compound, space group, case, observed, method, remark, result
FePd6Au, Fm-3m, -, -, DFT-r2SCAN, -, cell volume per atom 15.0 Å³ per atom
Zr3GeN2, P63/mmc, interstitial S, -, DFT-r2SCAN, with one Ge atom pushed out of its site, ΔV_rel(S_i) 11.4 Å3
iseite (Mn2Mo3O8), -, -, -, "HSE06, on the structure from r²SCAN, of the electrons alone, at long wavelengths", -, birefringence Δn 0.481; RI 2.441
MgZn2Se3, Cc, -, -, DFT-r2SCAN, -, density 4.55 g/cm3; decomposition energy (negative if stable) 12 meV/atom; E_coh per atom 3.08 eV atom⁻¹
CdAlAsSe, Pmn2_1, -, -, "the study of doping limits (r²SCAN, against HSE06's band edges)", -, p-type dopability limit above the valence band edge 0.52 eV; n-type doping limit below the conduction band minimum -0.14 eV
ZnWO4, P2/c, (010) surface, -, r²SCAN+U+rVV10, -, surface energy per unit area 0.70 J/m^2
MgPd4Ag (131) surface, Cmmm, -, -, RPBE, -, RPBE adsorption energy of C 2.52 eV
TaIr3Al2 (103) surface, P4/mmm, -, -, DFT-r2SCAN, -, work function φ 5.06 eV
Ni2In-type Zr2Al, -, -, -, r²SCAN+rVV10, -, bulk modulus 109 GPa
Cs3Ta(O2)4, I-42m, -, -, DFT-r2SCAN, -, equilibrium crystal shape (ECS) elongation 1; flatness of the equilibrium crystal habit 1.03; dominant facet family's share of the equilibrium crystal shape (ECS) area 55 %; area-averaged γ of the equilibrium crystal shape (ECS) 0.29 J/m^2; formation energy ΔE_f for a 5 nm crystallite -1.529 eV atom⁻¹; degree of sphericity of the equilibrium crystal habit 0.94
Ag2(ClO4)(SCN), C2/c, interstitial magnesium atom, -, "the study of a defect (r²SCAN, against HSE06's band edges)", -, "defect formation energy for a midgap Fermi level, minimized over the allowed atomic chemical potentials 4.54 eV; formation energy of the interstitial with the Fermi level at midgap, referenced to the pure element -1.93 eV"
BaAu2In2 (302) surface, Pnma, -, -, DFT-r2SCAN, -, work function φ 3.47 eV
Lu2Fe3Al (11-23) surface, R-3m, -, -, DFT-r2SCAN, -, work function φ 3.59 eV
AgCu2PS4, Pmn2_1, -, -, DFT-r2SCAN, -, density 4.43 g/cm3; decomposition energy (negative if stable) -2 meV/atom; E_coh per atom 3.57 eV atom⁻¹
BeCdSn2P4, I-4, start: r²SCAN, -, G0W0 from r²SCAN, -, smallest direct quasiparticle gap from G0W0 on top of r2SCAN 1.69 eV; offset of the smallest direct gap above the band gap in G0W0 starting from r2SCAN 0.00 eV
LiCu24Al7, Imm2, -, -, DFT-r2SCAN, -, bulk modulus 145 GPa
brunogeierite (Fe2GeO4), -, start: r²SCAN+U, -, DFT (r²SCAN+U), -, energy gap E_g of the r²SCAN+U calculation used as input to G₀W₀ 1.20 eV
CuZn7Ni8O16, C2/m, -, -, DFT-HSE06, -, density 6.86 g/cm3; decomposition energy (negative if stable) 79 meV/atom
CaPtCu, Pnma, -, -, r²SCAN+rVV10, -, net spin moment 0.00 Bohr magnetons per atom
SrCu2Al3 (110) surface, Cmcm, -, -, the study of adsorption in HSE06 (starting from r²SCAN's structures), -, sulfur adsorption energy calculated with the HSE06 hybrid functional -2.121 eV
AcIr2Zn4 (100) surface, P4_2/mnm, -, -, DFT-r2SCAN, -, "E_ad (intact H2, r2SCAN) -0.10 eV"
GeSiSe3, P21/c, -, -, r²SCAN+D4, -, cell volume per atom 27.2 Å³ per atom
ordered SbTe0.5S2.5 (100) surface, Cmcm, -, -, r²SCAN+D4, perhaps lowered by a distortion, surface energy per unit area 0.18 J/m^2
WCr2, I4/mmm, "(116) surface, no spin", -, DFT-r2SCAN, -, surface energy per unit area 3.66 J/m^2
Zr3CdO, Cmcm, -, -, DFT-r2SCAN, -, bulk modulus 131 GPa
In4As3Te, I-42m, -, -, r²SCAN+rVV10, -, bulk modulus 46 GPa
Zn3In2Te6, R3, -, -, r²SCAN+rVV10, -, density 5.71 g/cm3; decomposition energy (negative if stable) 19 meV/atom; E_coh per atom 2.78 eV atom⁻¹
NbMo (131) surface, Cmmm, -, -, DFT-r2SCAN, -, surface energy per unit area 2.90 J/m^2
TiRh4In3, Im-3m, -, -, DFT-r2SCAN, -, mean formation energy of a set of vacancies 0.79 eV
Hf2Zr2N3, C2/m, dilute Ta solute, -, DFT-r2SCAN, -, enthalpy of dissolution per Ta atom 0.86 eV; solution energy of Ta referenced to its chemical potential at saturation 0.86 eV; Ta-induced volume change per dopant atom -3.1 Å3
BiRu2O6, P-31m, -, -, DFT-r2SCAN, -, calculated E_g (direct) 0.28 eV; calculated band gap including spin-orbit coupling 0.12 eV
K2Ag2GeSe4, Fddd, -, K2Ag2GeSe4 (orthorhombic): band gap 2.0 eV, DD-r²SCANH with spin-orbit coupling, -, calculated bandgap 2.53 eV